First-principles data

compound & theory & work of separation [J/m²] & shortest distance across [Å] & interface dipole [eV] \\
\hline
cubic BaSe(100)/trigonal Rb2PtC2(10-10) interface & r²SCAN+rVV10 & 0.226 & 3.40 & 0.693 \\